First-principles data

When O3SiZn (Pm-3m) is calculated with DFT-LDA, the lowest Γ-point phonon frequency excluding acoustic modes (imaginary reported as negative) is -277.8 cm⁻¹.

When CdCs2F6Na (Fm-3m) ((001) plane strained biaxially by +3.6%) is calculated with HSE06 hybrid DFT, the lowest Γ-point phonon frequency excluding acoustic modes (imaginary reported as negative) is 60.57 cm⁻¹.

When AgBaBiSr (F-43m) (at 2 GPa) is calculated with BLYP, the lowest Γ-point phonon frequency excluding acoustic modes (imaginary reported as negative) is 57.21 cm⁻¹.

When Cu2SnSb (R-3m) is calculated with r2SCAN meta-GGA, the lowest Γ-point phonon frequency excluding acoustic modes (imaginary reported as negative) is 87.53 cm⁻¹.

We ran SevenNet-0 (machine-learned potential) on CdHg2O5Zn2 (R3m) and found that its lowest Γ-point phonon frequency excluding acoustic modes (imaginary reported as negative) is 17.05 cm⁻¹.

When cubic S2Ti (Fd-3m) ((110) plane strained biaxially by -0.75%) is calculated with r2SCAN meta-GGA, the lowest Γ-point phonon frequency excluding acoustic modes (imaginary reported as negative) is -49.76 cm⁻¹.

When InIr2Y2 (Immm) ((100) plane strained biaxially by -3%) is calculated with r2SCAN meta-GGA, the lowest Γ-point phonon frequency excluding acoustic modes (imaginary reported as negative) is 70.45 cm⁻¹.

We ran HSE06 hybrid DFT on CdLa2Y (P4/mmm) and found that its lowest Γ-point phonon frequency excluding acoustic modes (imaginary reported as negative) is -45.08 cm⁻¹.

When Al2Mg2S2Se3 (P-3m1) is calculated with PET-OMAD-S+D3(BJ) (machine-learned potential), the lowest Γ-point phonon frequency excluding acoustic modes (imaginary reported as negative) is 37.08 cm⁻¹.

When AlInO6W (P-31c) is calculated with DFT (PBEsol), the lowest Γ-point phonon frequency excluding acoustic modes (imaginary reported as negative) is 101.7 cm⁻¹, the average high-frequency dielectric constant is 5.086, the directionally averaged long-wavelength refractive index is 2.255 and the n_e − n_o is -0.116.

When BiLiO2 (C2/c) is calculated with r2SCAN meta-GGA, the lowest Γ-point phonon frequency excluding acoustic modes (imaginary reported as negative) is 79.38 cm⁻¹, the average κ_L at 300 K is 3.163 W m⁻¹ K⁻¹ and the isotropic average of the lattice thermal conductivity tensor at 300 K in the absence of isotopic disorder is 3.174 W m⁻¹ K⁻¹.

When CNRu2Ta2 (Pm) is calculated with PET-OMat-S (machine-learned potential), the lowest Γ-point phonon frequency excluding acoustic modes (imaginary reported as negative) is 90.26 cm⁻¹.